Computed values

Al(CH3)2Br on the Al-terminated (110) surface of D0₂₃ ZrAl3 by detailed balance with unit sticking on rev-vdW-DF2 (remark: this method missed its lab check on binding energies; some starts fell apart, so it may be short-lived) -> log10 of the desorption rate constant in s⁻¹ (200 °C) 2.3, log10 of the desorption rate constant in s⁻¹ (300 °C) 5.0, log10 of the desorption rate constant in s⁻¹ (400 °C) 6.8
Al(N(CH3)2)2(C5H5) adsorbed on the mixed Al–Ru termination of RuAl(110) by detailed balance with unit sticking on r2SCAN+rVV10//rev-vdW-DF2 (remark: the same calculation in rev-vdW-DF2 missed its lab check on binding energies; an adsorbate's ring lies on the surface, and has nearly left its metal; the slab's lower magnetic state isn't used) -> log10 of the desorption rate constant in s⁻¹ (200 °C) -24.9, log10 of the desorption rate constant in s⁻¹ (300 °C) -16.7, log10 of the desorption rate constant in s⁻¹ (400 °C) -10.9
Hdmap adsorbed on Al/Cu-terminated θ-CuAl2(101), Hdmap: 1-dimethylamino-2-propanol by detailed balance with unit sticking on optB88-vdW//rev-vdW-DF2 (remark: the same calculation in rev-vdW-DF2 missed its lab check on binding energies) -> log10 of the desorption rate constant in s⁻¹ (200 °C) 2.9, log10 of the desorption rate constant in s⁻¹ (300 °C) 5.5, log10 of the desorption rate constant in s⁻¹ (400 °C) 7.4
TiCl3 adsorbed on Si/Ti-terminated Ti5Si3(0001) by detailed balance with unit sticking on RPBE//rev-vdW-DF2 (remark: the same calculation in rev-vdW-DF2 missed its lab check on binding energies; the program warned about an electronic state) -> log10 of the desorption rate constant in s⁻¹ (200 °C) -12.5, log10 of the desorption rate constant in s⁻¹ (300 °C) -7.3, log10 of the desorption rate constant in s⁻¹ (400 °C) -3.6
cyclo[CH2CH2CH2CH2CH2CH2] adsorbed on Rh(100) by detailed balance with unit sticking on rev-vdW-DF2 (remark: this method missed its lab check on binding energies) -> log10 of the desorption rate constant in s⁻¹ (200 °C) 7.4, log10 of the desorption rate constant in s⁻¹ (300 °C) 8.7, log10 of the desorption rate constant in s⁻¹ (400 °C) 9.6
Al(N(CH3)2)3(ads) on Ni2Al3(10-11) (Al termination) by detailed balance with unit sticking on RPBE//rev-vdW-DF2 (remark: the same calculation in rev-vdW-DF2 missed its lab check on binding energies) -> log10 of the desorption rate constant in s⁻¹ (200 °C) 3.2, log10 of the desorption rate constant in s⁻¹ (300 °C) 6.0, log10 of the desorption rate constant in s⁻¹ (400 °C) 7.9
CH3CH2CH2CH3 on the (100) surface of iridium by detailed balance with unit sticking on r2SCAN+rVV10//rev-vdW-DF2 (remark: the same calculation in rev-vdW-DF2 missed its lab check on binding energies) -> log10 of the desorption rate constant in s⁻¹ (200 °C) 8.0, log10 of the desorption rate constant in s⁻¹ (300 °C) 9.3, log10 of the desorption rate constant in s⁻¹ (400 °C) 10.2
AlH2(hfac) adsorbed on Al/Cu-terminated η2-CuAl(001) (axes b < c < a), hfac: hexafluoroacetylacetonate by detailed balance with unit sticking on r2SCAN+rVV10//rev-vdW-DF2 (remark: the same calculation in rev-vdW-DF2 missed its lab check on binding energies) -> log10 of the desorption rate constant in s⁻¹ (200 °C) -19.5, log10 of the desorption rate constant in s⁻¹ (300 °C) -12.7, log10 of the desorption rate constant in s⁻¹ (400 °C) -7.9